Computed values

With DFT-PBEsol, we obtain for orthorhombic InMn2Hf3 [Cmmm] an average DOS within approximately ±0.2 eV of the Fermi level of 0.750 states/eV per atom, a Voigt–Reuss–Hill shear modulus of 60.08 GPa, a VRH Young's modulus of 159.1 GPa, a Poisson's ratio from the Hill-averaged bulk and shear moduli of 0.324, a polycrystalline longitudinal sound velocity of 4.333 km/s and a polycrystalline transverse sound velocity of 2.211 km/s.

Calculations on tetragonal CuSbAs2 [I-42d] with DFT-r2SCAN yield an average DOS within approximately ±0.2 eV of the Fermi level of 0.094 states/eV per atom.

With DFT-PBEsol, we obtain for trigonal Zn2Au2LuMg [P-3m1] an average DOS within approximately ±0.2 eV of the Fermi level of 0.405 states/eV per atom, a Voigt–Reuss–Hill shear modulus of 35.18 GPa, a VRH Young's modulus of 94.08 GPa, an elastic constant C11 of 181.1 GPa, an elastic constant C12 of 103.9 GPa and an elastic constant C13 of 57.48 GPa.

Calculations on orthorhombic ordered Mo0.25W0.75 [Immm] ((010)-plane biaxial strain: -1%) with SCAN+rVV10 yield an average DOS within approximately ±0.2 eV of the Fermi level of 0.452 states/eV per atom, an avg. Fermi velocity v_F of 7.948 10⁵ m/s, an elastic strain energy of 6.112 meV/atom and a mean biaxial stress (tension positive) of -6.089 GPa.

Calculations on hexagonal tungsten mononitride [P-6m2] ((10-10)-plane biaxial strain: +2%) with DFT-HSE06 yield an average DOS within approximately ±0.2 eV of the Fermi level of 0.451 states/eV per atom, an avg. Fermi velocity v_F of 8.121 10⁵ m/s, an elastic strain energy of 20.97 meV/atom and a mean biaxial stress (tension positive) of 15.94 GPa.

Calculations on tetragonal TaNdSbO [P4/nmm] with DFT-PBEsol (remark: doubtful) yield an average DOS within approximately ±0.2 eV of the Fermi level of 1.752 states/eV per atom.

Calculations on hexagonal Cu2Si [P-62m] with N12 yield an average DOS within approximately ±0.2 eV of the Fermi level of 0.259 states/eV per atom.

With HLE17, we obtain for tetragonal Cu2IrTa [I4/mmm] an average DOS within approximately ±0.2 eV of the Fermi level of 0.614 states/eV per atom and an avg. Fermi velocity v_F of 4.025 10⁵ m/s.

With r2SCAN+SOC, we obtain for tetragonal RuW4 [I4/mmm] (using the W4Ag cell parameters) an average DOS within approximately ±0.2 eV of the Fermi level of 1.065 states/eV per atom.

With SCAN, we obtain for cubic Ag3TiTe4 [P-43m] an average DOS within approximately ±0.2 eV of the Fermi level of 0.879 states/eV per atom.

With mBEEF, we obtain for orthorhombic Al5PtNbTi [Pmm2] an average DOS within approximately ±0.2 eV of the Fermi level of 0.472 states/eV per atom.

With OFR2, we obtain for tetragonal SnPbIn2Rb2 [P4mm] (under +3.6% shear between [001] and [110]) (remark: doubtful) an average DOS within approximately ±0.2 eV of the Fermi level of 0.191 states/eV per atom.